DFT results

r2SCAN gives the (100) surface of In₄GaSb₅ (space group Imm2) (9.1 Å film) an ionisation energy of 4.75 eV. PBE gives the (11-20) surface of CdHgSTe (space group P3m1) (4.5 Å film) an ionisation energy of 5.61 eV. PBEsol predicts that the (11-20) surface of InGaAlSb₃ (space group P3m1) (8.9 Å film) has an ionisation energy of 4.69 eV. PBEsol gives the (110) surface of chalcopyrite CuGaSe2 (space group I-42d) (3.9 Å film) an ionisation energy of 5.61 eV.